compound, space group, system, functional, remark, result
"CH3C(CH2)N adsorbate on Al3Ta(110), Al-terminated", -, -, rev-vdW-DF2, -, "d_min(N–Al), adsorbate N to surface Al 1.88 angstrom; d_min(N–Ta), adsorbate N to surface Ta 2.43 angstrom; d_max(C-H) within the adsorbate 1.11 angstrom; maximum C-C bond length within the adsorbate 1.50 angstrom; internal C-N bond length of the adsorbate 1.42 angstrom"
h-BN, P63/mmc, "interstitial F, with the pure elements as reservoirs", hybrid DFT (HSE06), a lower state may be missing; not checked against measurements, energy of defect formation with the Fermi level at the gap centre -1.26 eV; lowest-formation-energy charge state at midgap -1 e; formation energy at the VBM for charge state 0 0.64 eV; formation energy at the VBM for charge state -1 1.50 eV
H interstitial defect in a low-density amorphous InGaZnO4 network (4.75 g cm⁻³), -, "charge: 0, H–Zn bond: 1.74 Å, nearest O to H: 2.33 Å", DFT (r2SCAN), a learned potential made the glass, Bader net charge on hydrogen -0.12 e
oxygen vacancy (V_O) in amorphous gallium zinc oxide with Ga:Zn = 1:1, -, "162-atom supercell, sample 1, EF at the CBM, referenced to ½O2", hybrid DFT (HSE06), a learned potential made the glass; not checked against measurements, "formation energy of the most stable site plus percolation barrier for migration, charge +2 4.84 eV"
SiO2/Si0.75Ge0.25(001) system with the in-plane lattice parameter fixed to that of Si, -, Si atom (bonded to 3 O at 1.63 to 1.65 Å and 1 Si at 2.41 Å; 1.5 Å from the defect's centre; 1.3 Å into the amorphous SiO2 from the interface) at an O vacancy (charge 0; 2.7 Å into the amorphous SiO2 from the interface) in a stack, PBEsol ΔSCF on HSE06 geometries, atoms' shifts narrowly missed their lab check; one small model of the interface; the alloy is an ordered stand-in; the frozen core made Si's shifts 12% too large in test molecules; includes this model's interface dipole, "Si 2p CLS vs. the mean BE in the defect-free Si0.75Ge0.25 interior 2.87 eV; initial-state part of ΔEB(Si 2p) w.r.t. the mean EB of interior sites in Si0.75Ge0.25 with the defect absent 1.41 eV; screening contribution to the Si 2p core-level shift, referenced to the average inside the Si0.75Ge0.25 without the defect 1.46 eV"
"Si(111) capped by a monolayer of H, one on each topmost Si", -, "etch step (*Si)3SiH + H2O(g) → (*Si)2SiH(OH) + *SiH (H2O breaking the Si-Si back bond), 1.15 nm² surface cell", r²SCAN+rVV10, this method missed its lab check on barriers, "intrinsic activation energy (relative to the adsorbed reactant) 1.76 eV; energy of the TS referenced to the separated reactants 1.65 eV; reverse barrier 1.56 eV; overall barrier height, max(Ej − Ei) for state j after state i 1.76 eV"
Si monovacancy near the interface between HfO2 and Si(001), -, "1.7 Å into the silicon beneath its HfO2-covered top (001) surface (interface 1), position bonded to 4 Si", TASK, one site in one model; the carrier is trapped on other atoms nearby; not converged with the cell's size; the same calculation in HSE06 missed its lab check, (-1/-2) charge transition level above the Si VBM 0.90 eV
HF-induced Si–N bond rupture in SiH3–NHSiH3 (a model compound for polysilazane or hydrogen-rich nitride) in aqueous media, -, "associative attack at 1 molar etchant, with 3 more water molecules included explicitly", r²SCAN-D4/SMD//B3LYP-D4, this method missed its lab check, G(reactant complex) − G(separated reactants) at 25 °C 27.2 kJ mol⁻¹; free energy of the Si–F bond-forming transition state TS1 relative to the isolated reactants at 25 °C 57.5 kJ mol⁻¹; Gibbs free energy of the intermediate (adduct) relative to the separated reactants at 25 °C -15.2 kJ mol⁻¹; ΔG‡(TS2) with respect to the separated reactants for Si–N bond scission at 25 °C -0.8 kJ mol⁻¹; ΔG of the product complex vs. separated reactants (25 °C) -13.6 kJ mol⁻¹
t-phase ZrO2 (P42/nmc) with 3.12% Sr (cation-site basis) and 1.56% compensating O vacancies (O-site basis), -, "in-plane lattice fixed to the polar phase's (001) plane at 0% biaxial strain, most stable orientation of this phase, one Zr31SrO63 special quasirandom structure", HSE06 on r²SCAN+rVV10 geometries, the same calculation in r2SCAN+rVV10 missed its lab check, film energy relative to the polar orthorhombic phase (Pca2_1) film 28.8 meV per formula unit
gas-phase dissociation Zr(NHMe)4 → Zr(NHMe)3 + NHMe, -, -, ωB97M-V//ωB97X-D3(BJ), not checked against measurements, D_0 3.94 eV
orthorhombic Hf0.5Zr0.5O2(100) slab supported on non-crystalline SiO2, -, Si atom (bonded to 4 O at 1.60 to 1.68 Å; 2.3 Å from the defect's centre; 2.9 Å into the amorphous SiO2 from the interface) at an O vacancy (charge +2; 4.6 Å into the amorphous SiO2 from the interface) in a stack, r²SCAN ΔSCF on HSE06 geometries, atoms' shifts narrowly missed their lab check; one small model of the interface; the alloy is an ordered stand-in; atoms move off their sites; the frozen core made Si's shifts 12% too large in test molecules, Si 2p binding energy shift with respect to the same atom without the defect 0.50 eV
gas-phase reaction Mo3F15 → 3 MoF5, -, -, rev-vdW-DF2//PBE0-D3(BJ), not checked against measurements; a ground state's spin is unsure, reaction enthalpy for dissociation at 298 K 201.7 kJ mol⁻¹
gas-phase reaction SiBr4 + H2S → SiBr3(SH) + HBr, -, -, transition-state theory on r²SCAN-D4//PBE0-D3(BJ), not checked against measurements; the barrier from the reactants' complex may be much higher, log10 of the rate per molecule in s⁻¹ at a co-reactant partial pressure of 100 Pa and 200 °C -11.2; log10 of the rate per molecule in s⁻¹ at a co-reactant partial pressure of 100 Pa and 300 °C -8.7; log10 of the rate per molecule in s⁻¹ at a co-reactant partial pressure of 100 Pa and 400 °C -6.9
amorphous In-Ga-Zn-O (In:Ga:Zn = 4:2:3), -, "O atom (bonded to 2 In and 1 Ga at 1.87 to 2.07 Å), quenched sample no. 6, free of defects", LAK on r²SCAN geometries, such values missed their lab check; a learned potential made the glass, ¹⁷O NMR quadrupolar coupling parameter C_Q 5.51 MHz
bare AlN(10-10), -, "recoil ejection of N from the surface, kick 50° from the outward normal at a random open azimuth to the N atom, which has 3 N-Al bonds to the surface and is outermost, 0.93 nm² cell at 0 K, one trajectory after a recoil of 10.58 eV", r²SCAN molecular dynamics, -, "mag. moment on the N (atomic spheres, 88.5 fs) 1.84 μ_B"
Co_3 cluster on H-terminated Si0.5Ge0.5(100)-(2×1) (one H per dimer atom), -, "lowest-energy configuration found, surface reaction allowed", rev-vdW-DF2, "the same calculation in r2SCAN+rVV10 missed its lab check; an atom lies within the surface; it reacts with the surface, and a lower structure may well be missing; its magnetic state differs between methods", "formation energy per atom relative to the bulk metal 1.14 eV; cohesive energy per atom of the adsorbed cluster, including its bonding to the surface, vs. free atoms (positive = bound) 4.03 eV"
gas-phase reaction Si(SiMe3)4 → Si(SiMe3)3 + SiMe3, -, -, a collision-limit estimate on ωB97M(2)//PBE0-D3(BJ), not checked against measurements, log10 of the upper-bound first-order rate constant (s⁻¹) in the high-pressure limit at 200 °C -14.8; log10 of the upper-bound first-order rate constant (s⁻¹) in the high-pressure limit at 300 °C -8.5; log10 of the upper-bound first-order rate constant (s⁻¹) in the high-pressure limit at 400 °C -4.1
an O vacancy with added 2 H near the interface of amorphous HfO2 on monolayer WSe2, -, 2.0 Å into the amorphous HfO2 from interface 1, HSE06+D3(BJ), one site in one model; the defect moves or rebonds away from this site; includes a wider rearrangement of the stack; a lower structure may be missing; not checked against measurements, energy released on binding 2 free H atoms at constant charge +2 5.09 eV; binding energy (positive if bound) relative to 2 free H atoms (Fermi level at mid-gap of monolayer WSe2) 5.09 eV; binding energy (positive if bound) relative to 2 free H atoms (Fermi level at the CBM of monolayer WSe2) 6.35 eV
amorphous HfO2 with 6.7 OH/nm², -, "reaction O-H* + Hf(NMe2)4 → O-Hf(NMe2)3* + HNMe2 (Hf(NMe2)4 = tetrakis(dimethylamido)hafnium) at a full inhibitor layer of methanesulfonic acid (bound by MeSO3H + OH* → CH3SO3* + H2O; 4.2 per nm²), 1.19 nm² supercell", HSE06-D3(BJ)//r²SCAN+rVV10, "not checked against measurements; a surface atom is drawn up, over an unknown barrier; from a constrained structure, not a true saddle; one patch of a glass that a learned potential made; the top may be a constrained point on the way into the layer", "transition-state energy referenced to the reactants at infinite separation 0.24 eV; ΔETS = ETS(with inhibitor) − ETS(without inhibitor), best site on each surface 2.30 eV"
amorphous In-Ga-Zn-O (In:Ga:Zn = 1:1:4), -, "O atom (bonded to 4 Zn at 1.97 to 2.03 Å), quenched sample no. 3, free of defects", LAK on r²SCAN geometries, such values missed their lab check; a learned potential made the glass, ¹⁷O NMR quadrupolar coupling parameter C_Q -2.78 MHz
TiC, Fm-3m, "randomly placed H atoms on C sites, 12.0 per 100 lattice sites, or 24% of the C sites", r²SCAN on PBEsol geometries, -, rough proportion of the projected density of states (PDOS) at the Fermi energy due to titanium 94 %; rough proportion of the projected density of states (PDOS) at the Fermi energy due to carbon 6 %; rough proportion of the projected density of states (PDOS) at the Fermi energy due to hydrogen 0.0 %
Ga-Zn-O in the amorphous phase (Ga:Zn at. ratio 1:5), -, "Zn atom (bonded to 3 O and 1 H; to 4 O without the defect; 1.75 Å from the defect) at interstitial H (charge -1; as H on metal; nearest metals Zn at 1.6 Å, Zn at 1.7 Å, Zn at 2.2 Å, Zn at 2.8 Å and Zn at 3.2 Å)", LAK on r²SCAN geometries, such values missed their lab check; a learned potential made the glass; usually not the lowest form at this charge; includes a lasting rearrangement of the glass, QCC C_Q for Zn-67 21.8 MHz
"single In atom on Se-deficient freestanding monolayer 1H-WSe2, two neighbouring Se atoms removed from the top surface", -, "adatom arriving from the upper side, at its relaxed position", r²SCAN+rVV10, this method missed its lab check, z coordinate relative to the sheet's mid-plane 2.84 angstrom
an extra In atom in amorphous SiOₓ with x = 1.5, -, "charge +3, Fermi level at mid-gap, mean over cells' lowest sites", r²SCAN+rVV10 on r²SCAN geometries, not checked against measurements; the glass is a bond-switching model; charge or spin leaves the guest in some cells, solution energy referenced to bulk In 5.93 eV; formation energy with μ_In set to the energy of an isolated In atom 3.29 eV